Calculated properties

Crystal, Space group, System, Method, Remark, Result
AlSbO4, "P3_121, no. 152", "(0001) in-plane biaxial strain of +3%, no out-of-plane cell relaxation", PBE+D4, -, calculated lowest direct bandgap 2.642 eV
tantalum aluminum carbide Ta3Al3C5, "P6_3/mmc, no. 194", -, DFT-PBEsol, -, DOS within ~0.4 eV of EF 0.259 states/eV per atom
lanthanum scandium aluminum nitride LaScAlN3, "P3m1, no. 156", -, PET-MAD-S 1.6 (machine-learned potential), -, c44 95.42 GPa; ν (Hill average) 0.287; polycrystalline longitudinal sound velocity 6.977 km/s; aggregate shear-wave velocity VS 3.815 km/s; elastic-constant Debye temperature TD 548.0 K
SiGe, "P3m1, no. 156", -, GFN1-xTB (tight binding), -, average volume per atom 23.2 Å^3/atom
Ga3AsSb2, "I-4m2, no. 119", -, r2SCAN+D3(BJ)-ATM, -, shear modulus (VRH average) 38.32 GPa; E_VRH 94.91 GPa; c11 118.2 GPa; c12 20.69 GPa; c13 42.48 GPa
cubic Sr2CdWO6, -, -, DFT-PBE, doubtful, hole effective mass mh* harmonically averaged over directions 0.633 m0
molybdenum zirconium sulfide MoZrS4, "Cmmm, no. 65", at 3 GPa, GFN1-xTB (tight binding), -, DOS within ~0.2 eV of EF 1.166 states/eV per atom
zirconium molybdenum nitride ZrMo3N4, "P2/m, no. 10", -, SCAN, -, DOS within ~0.2 eV of EF 0.447 states/eV per atom
lithium indium fluoride LiInF2, "P4/mmm, no. 123", -, SevenNet-0 (machine-learned potential), -, bulk modulus B 32 GPa
W, Fm-3m, -, DFT-PBE, doubtful: the cell is unstable against strain in DFT, c11 57.67 GPa; c12 399.8 GPa; c44 -149.1 GPa
Ba2CaTi3O9, P-3m1, -, rigid-ion Morse (force field), -, average volume per atom 12.4 Å^3/atom
Y-Sc-Sn compound YScSn, "I4/mmm, no. 139", -, DFT (r2SCAN), -, DOS within ~0.2 eV of EF 1.154 states/eV per atom
lead titanium tin oxide PbTi2SnO6, "P4mm, no. 99", under biaxial strain of -1.5% in the (110) plane, DFT (r2SCAN), -, calculated lowest direct bandgap 2.315 eV
Ta4WN4Cl4, "P3m1, no. 156", -, DFT-PBEsol, -, DOS within ~0.4 eV of EF 0.521 states/eV per atom
TeSe5, "P2, no. 3", -, RPBE+D3, doubtful: it includes the strain energy of another functional's geometry, relative energy taking the C2 atomic ordering with 33% unlike-species pairs as zero -5.150 meV atom⁻¹
potassium lanthanum ruthenium sulfide KLaRu2S6, "P4/mmm, no. 123", -, vdW-DF-cx, doubtful, net magnetization 0.23 Bohr magnetons per atom
strontium manganese arsenide SrMn2As2, "P-3m1, no. 164", -, DFT (r2SCAN), not the ground state, net magnetization 1.33 Bohr magnetons per atom
WGeSi, "Cm, no. 8", -, DFT (LDA), -, average volume per atom 14.0 Å^3/atom
indium iodide InI, "Cmcm, no. 63", -, PW91, -, calculated lowest direct bandgap 1.319 eV
Ag-Hg-Sn compound Ag3Hg3Sn2, "Pmm2, no. 25", -, DFT-PBE, -, ρ 10.38 g cm⁻³; ⟨dNN⟩ 2.980 Å; cell parameter a 4.642 Å; lattice constant b 6.404 Å; lattice parameter c 6.255 Å; average distance from the Hg site to its 10 nearest neighbors 3.169 Å
molybdenum sulfide MoS2, -, "nanosheet, uniaxial strain of -1% parallel to the shortest primitive vector", GFN1-xTB (tight binding), -, strain energy per atom 0.779 meV atom⁻¹; uniaxial stress as force per unit width (positive for tension) -0.816 N/m
In2AsP, "P-4m2, no. 115", -, DFT (r2SCAN), -, calculated bandgap energy 0.33 eV
HfTi3O8, C222, at 16 GPa, DFT-PBEsol, -, d_max from O to its first coordination shell 2.063 Å; ΔV/V0 -7.656 %
Pb2CrTaO6, Fm-3m, -, DFT (r2SCAN), -, largest local spin magnetic moment μ_spin 2.800 μB